Simulation summary

PBE predicts that CdSiNSb (P3m1) (+1.5% uniaxial strain along [1-100]) has a cell volume per atom of 22 Å³/atom.